Calculated properties

r2SCAN+rVV10 predicts that AgGa3 [P4/mmm] has a net magnetic moment of 0.0 μB per atom.

r²SCAN predicts that Ga2Mo3Ti3 [R32, No. 155] (remark: the magnetic order is undecided) has a net magnetic moment of 0.1 μB per atom.

r²SCAN predicts that Ir5Si3 [P4/nmm] has a net magnetic moment of 0.0 μB per atom.

r²SCAN predicts that Al7AuO16Sr6 [I-42d, No. 122] has a net magnetic moment of 0.0 μB per atom.

r²SCAN predicts that B4GaMg4N [P-3m1, No. 164] has a net magnetic moment of 0.0 μB per atom.

r²SCAN gives Al4As4SZn [R3m, No. 160] a net magnetic moment of 0.0 μB per atom.

r²SCAN gives Ca2Na7Pd [P4/mmm, No. 123] a net magnetic moment of 0.0 μB per atom.

r²SCAN predicts that CoIr2Sn3 [Amm2] has a net magnetic moment of 0.0 μB per atom.